Calculated properties

| Compound | Space group | System | Method | Remark | Result | experimental value |
|---|---|---|---|---|---|---|
| Ge7 Ti10 | No. 162 | tantalum replacing titanium (site 2 of 3), 1-in-20 replacement | vdW-DF3-opt2 | doubtful: it includes the strain energy of another functional's geometry | energy of substitution 0.47 eV | - |
| SrCuGa6 | P4/mmm | neutral Ga vacancy (next to 5 Ga), 32-atom cell | r²SCAN+rVV10 | - | N(E) within ~0.4 eV of E_F 0.272 states/eV per atom | - |
| Cu3 Ni1 Si2 Sr2 | No. 156 | - | WC | - | N(E) within ~0.2 eV of E_F 0.387 states/eV per atom | - |
| Hg1 Se1 Sn1 | No. 67 | - | rev-vdW-DF2 | - | lattice constant a 5.989 Å; b 6.076 Å; lattice parameter c 8.977 Å | - |
| Ga1 Mg1 Pd2 Sr1 | No. 119 | neutral strontium self-interstitial, supercell of 25 atoms | r²SCAN | - | maximum displacement of a host atom from its unrelaxed position 2.638 Å | - |
| Hg4 S1 Te6 Zn3 | No. 8 | - | HSE06 | - | mean nearest-neighbour (NN) distance of zinc for a coordination number of 4 2.638 Å | - |
| Ge4 Pd1 Pt2(10-11) surface | No. 166 | 10.2 Å thick | PBEsol | - | N(E) within ~0.2 eV of E_F 0.464 states/eV per atom | - |
| B1 Se2 Ta2 | - | sulfur replacing selenium in a sheet, 1-in-14 replacement | r²SCAN+D3(BJ)-ATM | - | N(E) within ~0.4 eV of E_F 0.304 states/eV per atom | - |
| Hf2 Sc1 Zn9 | No. 12 | - | SevenNet-0 (machine-learned potential) | - | heat of formation -0.25 eV per atom | - |
| Ag1 Mg3 Pd12 | No. 123 | - | HSE06 | - | N(E) within ~0.4 eV of E_F 0.647 states/eV per atom | - |
| In1 Pt1 Zn1 Zr1(110) surface | No. 216 | 9.3 Å thick | r²SCAN | doubtful | work function φ 4.45 eV | - |
| Fe2 Pd1 Ti3 | No. 123 | - | MACE-MPA-0 (machine-learned potential) | - | Voigt–Reuss–Hill shear modulus 48.14 GPa; VRH Young's modulus 130.2 GPa; elastic constant C11 225.0 GPa; elastic constant C12 101.5 GPa; elastic constant C13 129.9 GPa; elastic constant C33 157.8 GPa | - |
| Ag3 Ru1 Sc4(110) surface | No. 123 | 6.9 Å thick | PET-MAD-S 1.6 (machine-learned potential) | - | surface formation energy 1.45 J/m^2 | - |
| Pd3 S2 Sb2 | No. 199 | neutral sulfur vacancy, 28-atom supercell, elemental reference states | MS1 | doubtful: it includes the strain energy of another functional's geometry | ΔE_f 1.22 eV | - |
| Mn1 Ni3 | No. 194 | - | AM05 | - | N(E) within ~0.2 eV of E_F 1.437 states/eV per atom; spin polarization near E_F 4.06 %; maximum atom-resolved spin moment 2.938 μB | Mn1 Ni3 (phase not stated): ordered moment = 3.2 μB (for Mn, ordered alloy, approximate, neutron diffraction and magnetization) |
| La2 O7 Sn2 | No. 227 | - | LDA | - | calculated widest gap in the density of states around E_F 2.828 eV; calculated HOMO-LUMO gap 2.828 eV | optical gap = 3.93 eV (cubic, hydrothermal powder, 13 nm crystallites, from absorption edge, UV-vis diffuse reflectance) |